1. reaction (CH3)2NNH2* → N(CH3)2* + NH2* on Ir(111) precovered with 1.9 (Cp) per nm², A = 1.61 nm²: rev-vdW-DF2 (remark: this method missed its lab check on clean surfaces' barriers; the layer has a lower arrangement that the search missed) activation barrier from the adsorbed reactant 0.23 eV
2. H2O(ads) → OH(ads) + H(ads) on Ru(10-15) with 1.2 nm⁻² of preadsorbed 2,4-dimethylpentadienyl, 1.69 nm² cell, dmpd: 2,4-dimethylpentadienyl: r2SCAN+rVV10//rev-vdW-DF2 (remark: the same calculation in rev-vdW-DF2 missed its lab check on clean surfaces' barriers) activation barrier from the adsorbed reactant 0.62 eV, reverse activation barrier from the separately adsorbed products 1.44 eV
3. Rh(acac)(CO)2* → Rh(CH3C(O)CHC(CH2)O)(CO)2* + H* on Rh(111) with an Al precoverage of 11.4 per nm², 1.57 nm² cell, acac: acetylacetonate: r2SCAN+rVV10//rev-vdW-DF2 (remark: the same calculation in rev-vdW-DF2 missed its lab check on clean surfaces' barriers; the surface itself rearranges; a bond is so stretched that an adsorbate may be little more than its pieces; it may split as it lands; the layer has a lower arrangement that the search missed; the search may have missed a lower arrangement of the layer; the slab's lower magnetic state isn't used; further bonds break past the saddle) activation barrier from the adsorbed reactant 1.34 eV
4. the reaction (CH3)3CNH2* → (CH3)3CNH* + H* on Mo(110) precovered with 3.6 PF3 per nm², 1.12 nm² cell: optB88-vdW//rev-vdW-DF2 (remark: the same calculation in rev-vdW-DF2 missed its lab check on clean surfaces' barriers) activation barrier from the adsorbed reactant 0.95 eV, energy of the transition state less that on the clean surface, both relative to the gas -0.28 eV